Calculated properties

According to harmonic transition-state theory on RPBE//rev-vdW-DF2, CH3CNCH(CH2)CH2* dissociation to CH2CH(CH2)N* + CH3C* on NiAl(100)-Al has a log10 of the forward rate constant in s⁻¹ (200 °C) of 6.1, a log10 of the forward rate constant in s⁻¹ (300 °C) of 7.2, a log10 of the forward rate constant in s⁻¹ (400 °C) of 8.0 and a log10 of the backward rate constant in s⁻¹ (300 °C, per site at unit coverages) of -0.3.
At the harmonic transition-state theory on r2SCAN+rVV10//rev-vdW-DF2 level, the reaction CHCHC* → CHCC* + H* on Si-terminated ZrSi2(021) (axes c < a < b) (remark: the same calculation in rev-vdW-DF2 missed its lab check on barriers; a much lower path may exist) shows a log10 of the forward rate constant in s⁻¹ (200 °C) of -1.3, a log10 of the forward rate constant in s⁻¹ (300 °C) of 1.2, a log10 of the forward rate constant in s⁻¹ (400 °C) of 3.1 and a log10 of the backward rate constant in s⁻¹ (300 °C, per site at unit coverages) of 1.0.
At the harmonic transition-state theory on rev-vdW-DF2 level, the reaction Al(CH3CH(CH2)CH3)3Cl* → Al(CH3CH(CH2)CH3)3* + Cl* on Al/Cu-terminated θ-CuAl2(101) (remark: this method missed its lab check on barriers) shows a log10 of the forward rate constant in s⁻¹ (200 °C) of 6.7, a log10 of the forward rate constant in s⁻¹ (300 °C) of 7.8, a log10 of the forward rate constant in s⁻¹ (400 °C) of 8.5 and a log10 of the backward rate constant in s⁻¹ (300 °C, per site at unit coverages) of 5.3.
At the harmonic transition-state theory on optB88-vdW//rev-vdW-DF2 level, the reaction NH3* + F* → NH2* + HF* on Mo(321) precovered with 10.8 F per nm² (1.11 nm² cell) (remark: the same calculation in rev-vdW-DF2 missed its lab check on clean surfaces' barriers; a lower minimum lies just before the saddle) shows a log10 of the forward rate constant in s⁻¹ (200 °C, per site at unit coverages) of 2.8, a log10 of the forward rate constant in s⁻¹ (300 °C, per site at unit coverages) of 4.5 and a log10 of the forward rate constant in s⁻¹ (400 °C, per site at unit coverages) of 5.7.
According to harmonic transition-state theory on r2SCAN+rVV10//rev-vdW-DF2, the decomposition of surface-bound Ir(CH2CHCH2)(CO)3 to surface-bound Ir(CH2CHCH)(CO)3 and H on Ir(111) with 5.6 coadsorbed CO per nm² (simulation cell of 1.61 nm² in the surface plane) (remark: the same calculation in rev-vdW-DF2 missed its lab check on clean surfaces' barriers; a bond is so stretched that an adsorbate may be little more than its pieces; a ligand is bound by another atom than usual; an adsorbed state may be short-lived; the barrier may be far too high, as the path may not begin at the reactant's lowest pose; may be too fast, as any rise to the separated fragments isn't counted) has a log10 of the forward rate constant in s⁻¹ (200 °C) of 5.6, a log10 of the forward rate constant in s⁻¹ (300 °C) of 6.9 and a log10 of the forward rate constant in s⁻¹ (400 °C) of 7.7.
According to harmonic transition-state theory on RPBE//rev-vdW-DF2, adsorbed SiHCl3 → adsorbed SiHCl2 + adsorbed Cl on Co/Si-terminated CoSi(100) bearing 2.6 acac ligands per nm² (1.56 nm² cell, acac: acetylacetonate) (remark: a lower path may have been missed; DFT didn't follow the whole path; the reactant is unbound in this method, so this means little) has a log10 of the forward rate constant in s⁻¹ (200 °C) of -9.1, a log10 of the forward rate constant in s⁻¹ (300 °C) of -5.5 and a log10 of the forward rate constant in s⁻¹ (400 °C) of -3.0.
According to harmonic transition-state theory on rev-vdW-DF2, the reaction Mo((CH3)3CN)2(N(CH3)2)2* → Mo((CH3)3CN)2(CH3NCH2)(N(CH3)2)* + H* on Si-terminated tetragonal MoSi2(112) precovered with 4.8 CH3 per nm² (simulation cell of 1.65 nm² in the surface plane) (remark: this method missed its lab check on clean surfaces' barriers; the barrier may be too high, as the path starts above the reactants' lowest state; the surface itself rearranges; the layer rearranges into a higher form than its reference, and a lower one may exist; may be too fast, as any rise to the separated fragments isn't counted) has a log10 of the forward rate constant in s⁻¹ (200 °C) of -7.2, a log10 of the forward rate constant in s⁻¹ (300 °C) of -3.9, a log10 of the forward rate constant in s⁻¹ (400 °C) of -1.6 and a log10 of the reaction probability per collision from the gas (300 °C, if the layer doesn't block it) of -18.1.
According to harmonic transition-state theory on r2SCAN+rVV10//rev-vdW-DF2, the reaction Al(acac)I2* → Al(acac)I* + I* on Al-terminated Ni2Al3(10-11) (acac: acetylacetonate) (remark: the same calculation in rev-vdW-DF2 missed its lab check on barriers; no saddle, as the path falls straight to the products) has a log10 of the forward rate constant in s⁻¹ (200 °C) of 11.8, a log10 of the forward rate constant in s⁻¹ (300 °C) of 11.9, a log10 of the forward rate constant in s⁻¹ (400 °C) of 12.0, a log10 of the backward rate constant in s⁻¹ (300 °C, per site at unit coverages) of 6.4 and a log10 of the reaction probability per collision from the gas (300 °C) of 0.0.
According to harmonic transition-state theory on RPBE//rev-vdW-DF2, the ring-opening step cyclo[C(C)CHCHCHCH]* -> CHCHCHCHCC* on the Rh(100) surface has a log10 of the forward rate constant in s⁻¹ (200 °C) of 4.7, a log10 of the forward rate constant in s⁻¹ (300 °C) of 6.2, a log10 of the forward rate constant in s⁻¹ (400 °C) of 7.2 and a log10 of the backward rate constant in s⁻¹ (300 °C) of 7.2.
At the harmonic transition-state theory on optB88-vdW//rev-vdW-DF2 level, SiH3CH3(ads) → SiH2CH3(ads) + H(ads) on CoSi2(111) (Si termination, Si precoverage 16.1 nm⁻²) (simulation cell of 1.12 nm² in the surface plane) (remark: the same calculation in rev-vdW-DF2 missed its lab check on clean surfaces' barriers) shows a log10 of the forward rate constant in s⁻¹ (200 °C) of 5.2, a log10 of the forward rate constant in s⁻¹ (300 °C) of 6.3, a log10 of the forward rate constant in s⁻¹ (400 °C) of 7.1, a log10 of the backward rate constant in s⁻¹ (300 °C, per site at unit coverages) of -0.5 and a log10 of the reaction probability per collision from the gas (300 °C) of -5.7.
According to harmonic transition-state theory on rev-vdW-DF2, the reaction Al(C2H5)3* → Al(C2H5)2* + C2H5* on Al-terminated RuAl(100) precovered with 2.5 (EtCp) per nm² (simulation cell of 1.61 nm² in the surface plane) (remark: this method missed its lab check on clean surfaces' barriers; the barrier may be far too high, as the path may not begin at the reactant's lowest pose; the layer rearranges into a higher form than its reference, and a lower one may exist; the search may have missed a lower arrangement of the layer; no saddle, and the path may rise further; may be too fast, as any rise to the separated fragments isn't counted) has a log10 of the forward rate constant in s⁻¹ (200 °C) of 0.5, a log10 of the forward rate constant in s⁻¹ (300 °C) of 2.3 and a log10 of the forward rate constant in s⁻¹ (400 °C) of 3.6.
At the harmonic transition-state theory on r2SCAN+rVV10//rev-vdW-DF2 level, the reaction HfNI2* → HfI2* + N* on Hf/N-terminated HfN(100) (remark: the same calculation in rev-vdW-DF2 missed its lab check on barriers) shows a log10 of the forward rate constant in s⁻¹ (200 °C) of -20.4, a log10 of the forward rate constant in s⁻¹ (300 °C) of -14.6, a log10 of the forward rate constant in s⁻¹ (400 °C) of -10.6 and a log10 of the backward rate constant in s⁻¹ (300 °C, per site at unit coverages) of 7.0.